Computed values

1. V_O defect in the interface region of a-SiO<sub>2</sub> on a-InGaZnO<sub>4</sub>, interface model 2, 6.4 Å into the amorphous InGaZnO4 from interface 2, total charge +1, reaction: H in the O vacancy → the vacancy + H on a nearby anion: r2SCAN + transition-state theory with a kT/h prefactor (remark: one path at one site in one model; not checked against measurements) common logarithm of the forward rate coefficient in s⁻¹, with zero-point correction, at 125 °C -9.8, common logarithm of the forward rate coefficient in s⁻¹, with zero-point correction, at 400 °C -0.3, log10 k_−1 (k_−1 in s⁻¹, reverse step, ZPE-corrected) at 125 °C -1.5, log10 k_−1 (k_−1 in s⁻¹, reverse step, ZPE-corrected) at 400 °C 4.6
2. O vacancy near the Al<sub>2</sub>O<sub>3</sub>/cation-terminated In<sub>0.5</sub>Ga<sub>0.5</sub>As(001) interface, 5.8 Å into the amorphous Al2O3 from interface 1, the upper cation-terminated (001) face of In0.5Ga0.5As against Al2O3, total charge +2, reaction: H in the O vacancy + H on a nearby anion → the vacancy + H2: HSE06 + transition-state theory with a kT/h prefactor (remark: one path at one site in one model; not checked against measurements) common logarithm of the forward rate coefficient in s⁻¹, with zero-point correction, at 125 °C 7.6, common logarithm of the forward rate coefficient in s⁻¹, with zero-point correction, at 400 °C 10.0
3. missing O atom near the interface of amorphous Al<sub>2</sub>O<sub>3</sub> with amorphous InGa<sub>3</sub>Zn<sub>2</sub>O<sub>8</sub>, 0.8 Å into the amorphous InGa3Zn2O8 from interface 2, total charge +2, reaction: H in the O vacancy + H on a nearby anion → the vacancy + H2: HISS + transition-state theory with a kT/h prefactor (remark: one path at one site in one model; the reactants have a lower arrangement; not checked against measurements) common logarithm of the forward rate coefficient in s⁻¹, with zero-point correction, at 125 °C 5.5, common logarithm of the forward rate coefficient in s⁻¹, with zero-point correction, at 400 °C 8.8
4. In dangling bond with two P and one O back bonds near the interface between HfO<sub>2</sub> and In-terminated InP(001), 0.9 Å into the InP from interface 2, the lower cation-terminated (001) face of InP against HfO2, total charge 0, reaction: In• + H2 → In-H + H: HSE06 + transition-state theory with a kT/h prefactor (remark: one path at one site in one model; the dangling bond's spin starts on another atom; the released atom ends up bonded, not free; not checked against measurements) common logarithm of the forward rate coefficient in s⁻¹, with zero-point correction, at 125 °C -9.0, common logarithm of the forward rate coefficient in s⁻¹, with zero-point correction, at 400 °C 0.2, log10 k_−1 (k_−1 in s⁻¹, reverse step, ZPE-corrected) at 125 °C 6.5, log10 k_−1 (k_−1 in s⁻¹, reverse step, ZPE-corrected) at 400 °C 9.3
5. an O vacancy near the interface of HfO2/SiO2 on Si(001), 2.6 Å into the amorphous SiO2 from interface 1, the upper (001) face of Si against SiO2, total charge 0, reaction: among the atoms of Si-Si + HF, a step that breaks F-H and forms Hf-O, O-Hf, Si-H and Si-F: r2SCAN + transition-state theory with a kT/h prefactor (remark: one path at one site in one model; a more direct path may be much lower; the reactants have a lower arrangement; not checked against measurements) common logarithm of the forward rate coefficient in s⁻¹, with zero-point correction, at 125 °C 5.8, common logarithm of the forward rate coefficient in s⁻¹, with zero-point correction, at 400 °C 9.0
6. regular Si-Si bond near the SiO<sub>2</sub>/Si<sub>0.5</sub>Ge<sub>0.5</sub>(001) interface with Si<sub>0.5</sub>Ge<sub>0.5</sub> strained to Si, 1.6 Å into the Si0.5Ge0.5 from interface 1, total charge 0, reaction: Si-Si + HF → Si-F + H-Si: r2SCAN + transition-state theory with a kT/h prefactor (remark: one path at one site in one model; not checked against measurements) common logarithm of the forward rate coefficient in s⁻¹, with zero-point correction, at 125 °C -9.2, common logarithm of the forward rate coefficient in s⁻¹, with zero-point correction, at 400 °C 0.1
7. near-interface V_O in a Hf<sub>0.5</sub>Zr<sub>0.5</sub>O<sub>2</sub>/SiO<sub>2</sub>/Si(001) heterostructure, 0.1 Å into the amorphous SiO2 from interface 2, the first interface of SiO2 with Hf0.5Zr0.5O2, total charge +1, reaction: H in the O vacancy → the vacancy + H on a nearby anion: HSE06 + transition-state theory with a kT/h prefactor (remark: one path at one site in one model; not checked against measurements) common logarithm of the forward rate coefficient in s⁻¹, with zero-point correction, at 125 °C -13.3, common logarithm of the forward rate coefficient in s⁻¹, with zero-point correction, at 400 °C -2.4
8. a Si dangling bond (backed by two Si and one O) near the interface of Al2O3 on Si(001), 0.6 Å into the Si from interface 1, the upper (001) face of Si against Al2O3, total charge 0, reaction: Si-H + H′2 → Si-H′ + HH′: r2SCAN + transition-state theory with a kT/h prefactor (remark: one path at one site in one model; the same calculation in HSE06 missed its lab check) common logarithm of the forward rate coefficient in s⁻¹, with zero-point correction, at 125 °C -13.3, common logarithm of the forward rate coefficient in s⁻¹, with zero-point correction, at 400 °C -2.3, log10 k_−1 (k_−1 in s⁻¹, reverse step, ZPE-corrected) at 125 °C -13.3, log10 k_−1 (k_−1 in s⁻¹, reverse step, ZPE-corrected) at 400 °C -2.3
9. near-interface N dangling bond with mixed back bonds (two Si, one Al) for Si<sub>3</sub>N<sub>4</sub> on polar-oriented Al<sub>0.25</sub>Ga<sub>0.75</sub>N, 1.2 Å into the amorphous Si3N4 from interface 1, the metal face, (0001), of Al0.25Ga0.75N against Si3N4, total charge +1, reaction: N-H + H on an anion → bare N + H2: r2SCAN + transition-state theory with a kT/h prefactor (remark: one path at one site in one model; an end point may not be fully relaxed; more than one step, with one saddle converged; a lower spin state wasn't relaxed; no saddle lies above both ends; not checked against measurements) common logarithm of the forward rate coefficient in s⁻¹, with zero-point correction, at 125 °C -37.0, common logarithm of the forward rate coefficient in s⁻¹, with zero-point correction, at 400 °C -16.4
10. missing O atom near the interface of amorphous HfO<sub>2</sub> with amorphous InGaZnO<sub>4</sub>, 2.0 Å into the amorphous InGaZnO4 from interface 2, total charge +1, reaction: H in the O vacancy → the vacancy + H on a nearby anion: HSE06 + transition-state theory with a kT/h prefactor (remark: one path at one site in one model; the reactants have a lower arrangement; not checked against measurements) common logarithm of the forward rate coefficient in s⁻¹, with zero-point correction, at 125 °C -1.0, common logarithm of the forward rate coefficient in s⁻¹, with zero-point correction, at 400 °C 4.9
11. regular Hf-O bond near the interface of monoclinic HfO2(001) on amorphous SiO2, 0.3 Å into the monoclinic HfO2 from interface 1, total charge 0, reaction: Hf-O + H2 → Hf-H + H-O: HSE06 + transition-state theory with a kT/h prefactor (remark: one path at one site in one model; not checked against measurements) common logarithm of the forward rate coefficient in s⁻¹, with zero-point correction, at 125 °C -8.9, common logarithm of the forward rate coefficient in s⁻¹, with zero-point correction, at 400 °C 0.3, log10 k_−1 (k_−1 in s⁻¹, reverse step, ZPE-corrected) at 125 °C 6.9, log10 k_−1 (k_−1 in s⁻¹, reverse step, ZPE-corrected) at 400 °C 9.6
12. Si dangling bond, Si_3 backbonds, near the SiO<sub>2</sub>/Si<sub>0.75</sub>Ge<sub>0.25</sub>(001) interface with Si<sub>0.75</sub>Ge<sub>0.25</sub> pseudomorphic to Si, 0.8 Å into the Si0.75Ge0.25 from interface 2, total charge 0, reaction: Si• + H2 → Si-H + H: HSE06 + transition-state theory with a kT/h prefactor (remark: one path at one site in one model; the released atom ends up bonded, not free; an end point may not be fully relaxed; this method missed its lab check) common logarithm of the forward rate coefficient in s⁻¹, with zero-point correction, at 125 °C 0.5, common logarithm of the forward rate coefficient in s⁻¹, with zero-point correction, at 400 °C 5.8
13. Si dangling bond back-bonded to two N and one O near the Si<sub>4</sub>O<sub>5</sub>N<sub>2</sub>/Si(001) interface, 1.9 Å into the amorphous Si4O5N2 from interface 1, total charge 0, reaction: Si• + HF → Si-F + H: r2SCAN+rVV10 + transition-state theory with a kT/h prefactor (remark: one path at one site in one model; the bonds that change differ from those named; the released atom ends up bonded, not free; may include a change elsewhere in the stack; not checked against measurements) common logarithm of the forward rate coefficient in s⁻¹, with zero-point correction, at 125 °C 2.6, common logarithm of the forward rate coefficient in s⁻¹, with zero-point correction, at 400 °C 7.1
14. Si dangling bond back-bonded to three Si atoms near the Si<sub>2</sub>N<sub>2</sub>O/Si(001) interface, 1.0 Å into the Si from interface 2, total charge 0, reaction: Si-H + HF → Si-F + H2: HSE06 + transition-state theory with a kT/h prefactor (remark: one path at one site in one model; the bonds that change differ from those named; not checked against measurements) common logarithm of the forward rate coefficient in s⁻¹, with zero-point correction, at 125 °C -6.3, common logarithm of the forward rate coefficient in s⁻¹, with zero-point correction, at 400 °C 1.8, log10 k_−1 (k_−1 in s⁻¹, reverse step, ZPE-corrected) at 125 °C -13.3, log10 k_−1 (k_−1 in s⁻¹, reverse step, ZPE-corrected) at 400 °C -2.4
15. an N dangling bond (backed by three Ga) near the interface of Al2SiO5 on GaN(0001), 1.1 Å into the GaN from interface 2, the N face, (000-1), of GaN against Al2SiO5, total charge 0, reaction: among the atoms of N• + H2, a step that breaks N-H and forms N-H: RPBE + transition-state theory with a kT/h prefactor (remark: one path at one site in one model; a more direct path may be much lower; not checked against measurements) common logarithm of the forward rate coefficient in s⁻¹, with zero-point correction, at 125 °C 5.5, common logarithm of the forward rate coefficient in s⁻¹, with zero-point correction, at 400 °C 8.8, log10 k_−1 (k_−1 in s⁻¹, reverse step, ZPE-corrected) at 125 °C 5.5, log10 k_−1 (k_−1 in s⁻¹, reverse step, ZPE-corrected) at 400 °C 8.8
16. O vacancy near the interface of SiO<sub>2</sub> on both polar faces of 4H-SiC, 3.1 Å into the amorphous SiO2 from interface 1, the Si face, (0001), of 4H-SiC against SiO2, total charge 0, reaction: Si-Si + H2O → Si-OH + H-Si: HSE06 + transition-state theory with a kT/h prefactor (remark: one path at one site in one model; a route with other bond changes is lower; not checked against measurements) common logarithm of the forward rate coefficient in s⁻¹, with zero-point correction, at 125 °C -25.4, common logarithm of the forward rate coefficient in s⁻¹, with zero-point correction, at 400 °C -9.5, log10 k_−1 (k_−1 in s⁻¹, reverse step, ZPE-corrected) at 125 °C -36.3, log10 k_−1 (k_−1 in s⁻¹, reverse step, ZPE-corrected) at 400 °C -16.0